Calculations on SiC [F-43m] (in compression along [110], other stresses relaxed) with r2SCAN meta-GGA (remark: past the first instability in r2SCAN) yield a relative volume change at 24% compressive strain of -14.3 %.
Calculations on BAs [F-43m] (under a constant hydrostatic pressure of 4 GPa, in tension along [100], other stresses relaxed, stress and strain counted from the hydrostatic state) with r2SCAN meta-GGA yield a relative change in volume ΔV/V_0 under 15% tensile strain of 11.1 %, a relative change in volume ΔV/V_0 under 17.5% tensile strain of 13.2 %, a relative change in volume ΔV/V_0 under 20% tensile strain of 15.6 %, a relative change in volume ΔV/V_0 under 22.5% tensile strain of 18.1 %, a relative change in volume ΔV/V_0 under 25% tensile strain of 20.7 % and a relative change in volume ΔV/V_0 under 27.5% tensile strain of 23.1 %.
With r2SCAN meta-GGA, we obtain for cubic Al3Sc [Pm-3m, No. 221] (L1_2, 4 GPa constant pressure, tensile load along [100], other stress components relaxed, stress and strain referenced to the state under pressure) (remark: past the first instability in r2SCAN) a relative change in volume ΔV/V_0 under 15% tensile strain of 9.9 %, a relative change in volume ΔV/V_0 under 17.5% tensile strain of 11.4 %, a relative change in volume ΔV/V_0 under 20% tensile strain of 13.2 %, a relative change in volume ΔV/V_0 under 22.5% tensile strain of 15.2 %, a relative change in volume ΔV/V_0 under 25% tensile strain of 16.9 % and a relative change in volume ΔV/V_0 under 27.5% tensile strain of 18.6 %.
Calculations on tetragonal Al2Cu [I4/mcm, No. 140] (C16 crystal, stretched in the [110] direction, cell otherwise free to relax) with r2SCAN meta-GGA yield a relative change in volume ΔV/V_0 under 1% tensile strain of 0.5 % and a relative change in volume ΔV/V_0 under 2.5% tensile strain of 1.3 %.